First-principles data

Crystal & Space group & Case & Functional & Remark & Result \\
\hline
clean Si(001)-2×1 & - & band of the symmetric Si-Cl stretch of Cl bonded to Si (one mode per cell) at the reacting site after the step SiCl2(g) → SiCl2* (at neighbouring atoms of two dimers in one row (bare Ge and bare Ge)), 2.4 nm² cell & DFT-PBEsol & the product may have lower forms & wave number (harmonic) 497 cm⁻¹ \\
surface-hydroxylated α-Al$_2$O$_3$(0001) with bridge-bonded OH at an areal density of 15.3 nm⁻² & - & band of the O-H stretch of OH bonded to two Al (the lower in wavenumber of 2 such; one mode per cell) at the reacting site before the step O-H* + SiPh(OMe)3 → O-SiPh(OMe)2* + MeOH, simulation cell of 1.4 nm² & rev-vdW-DF2 & such values missed their lab check in r2SCAN+rVV10 & wave number (harmonic) 3672 cm⁻¹ \\
α-cristobalite SiO$_2$(101) surface with 4.9 single silanol groups per nm² & - & band of the Si-O stretch of O bonded to Ru and Si (mixed with the bend of OH bonded to Ru and Si; one mode per cell) at the reacting site after the step O-Ru(EtCp)* + N2H4 → O-Ru(NHNH2)* + EtCpH (earlier: Ru(EtCp)(dmpd) binds at O-H and loses dmpd as Hdmpd; dmpd = 2,4-dimethylpentadienyl), simulation cell of 1.6 nm² & DFT-PBEsol & such values missed their lab check in r2SCAN+rVV10; the product may have lower forms & wave number (harmonic) 993 cm⁻¹ \\
ZB indium phosphide & - & native phosphorus interstitial, charge 0, Cs symmetry, further mode above the host's phonon bands: the 2nd highest of 3, largest on a P with 1 P and 3 In as neighbours & DFT (r2SCAN) & - & wave number within the harmonic approximation 352 cm⁻¹ \\
bixbyite indium oxide & - & complex formed by indium-site silicon and indium-site gallium, charge +1, C1 symmetry, local vibrational mode: the 3rd highest of 4 found about its light atoms & DFT (r2SCAN) & its lab check passed, but had no case like this & wave number within the harmonic approximation 736 cm⁻¹; ω$_{harm}$ (defect ²⁸Si → ³⁰Si) 725 cm⁻¹ \\
HfO$_2$(001) (monoclinic, hydroxylated, 7.6 bridging OH/nm²) & - & band of the bend of OH bonded to two Hf (the lower in wavenumber of 2 such; 3 modes per cell) at the reacting site before the step O-H* + O-MoO2Cl* → (O)2MoO2* + HCl (earlier: MoO2Cl2 binds at O-H and loses Cl as HCl), simulation cell of 1.1 nm² & DFT-PBEsol & such values missed their lab check in r2SCAN+rVV10 & harmonic vibrational frequency (intensity-weighted average) 774 cm⁻¹ \\
clean Ir(111) & - & band of the Ir-H stretch of IrH bonded to 9 Ir (one mode per cell) at the reacting site before the step Cl* + H* → HCl (earlier: HCl dissociates at a bond to H), simulation cell of 1.0 nm² & rev-vdW-DF2 & such values missed their lab check in r2SCAN+rVV10 & wave number (harmonic) 2129 cm⁻¹ \\
clean Mo(110) & - & band of the Pt-C stretch of CH3 bonded to two Mo and Pt (mixed with the Pt-C stretch of CH3 bonded to Pt; one mode per cell) at the reacting site after the step Pt(MeCp)Me3 → Pt(MeCp)Me2* + Me*, simulation cell of 1.1 nm² & DFT-PBEsol & such values missed their lab check in r2SCAN+rVV10; other bonds also changed, which the equation doesn't show; the product may have lower forms & wave number (harmonic) 505 cm⁻¹ \\
4H-silicon carbide & - & complex formed by silicon-site titanium and silicon-site magnesium, 4H polytype, charge -2, C1 symmetry, local vibrational mode: the 4th highest of 5, mostly of atoms other than the defect's Mg, in a phonon gap & DFT (r2SCAN) & its lab check passed, but had no case like this & wave number within the harmonic approximation 699 cm⁻¹; harmonic wavenumber ν̃ of the ²⁶Mg-labelled defect (²⁶Mg replacing ²⁴Mg) 697 cm⁻¹ \\
hexagonal La2O3 & P-3m1 & Hf on La's site next to N on O's site, charge 0, at a 4-fold site of O, C3v symmetry, local vibrational mode: the 2nd highest of 3, mainly a stretch of Hf-N & HSE06 at r2SCAN's lattice & its lab check passed, but had no case like this & wave number within the harmonic approximation 599 cm⁻¹ \\
Ge(100)-(2×1), with one OH and one H on each dimer, and every OH on the same side of the row & - & band of the Hf-N stretch of N bonded to two C and Hf (mixed with the rock of CH3 bonded to C; the highest in wavenumber of 3 such; one mode per cell) at the reacting site after the step O-H* + Hf(NEtMe)4 → O-Hf(NEtMe)3* + HNEtMe, 1.3 nm² cell & r2SCAN+rVV10 & the product may have lower forms & wave number (harmonic) 572 cm⁻¹; harmonic frequency with H replaced by D 498 cm⁻¹ \\
cubic cadmium telluride & - & complex formed by cadmium-site sodium and cadmium-site silver, charge 0, Cs symmetry, local vibrational mode: the 2nd highest of 4 found about its light atoms, mostly of atoms other than the defect's Na & RPBE at r2SCAN's lattice & may lie within the host's longitudinal optical band & ω$_{harm}$ (64-site cell, 1 k-point) 165 cm⁻¹ \\